GGA-PBEsol run on HfZr2TiO8 (space group Amm2) (remark: doubtful: the cell and its end members may not have kept one structure) finished: energy of mixing from HfZr3O8 and HfTi3O8 in the Amm2 structure = 27.12 meV/atom